Crystal; Space group; Method; Number of 5d electrons per lanthanum atom in filled states; Occupied La 5d band centre relative to EF [eV]; Number of 4f electrons per lanthanum atom in filled states; Occupied La 4f band centre relative to EF [eV]; Number of 5d electrons per platinum atom in filled states; Occupied Pt 5d band centre relative to EF [eV]
CaLa2Pt4Ga3; P-4m2, No. 115; r²SCAN; 2.0; -2.78; 0.2; -2.24; 9.0; -3.51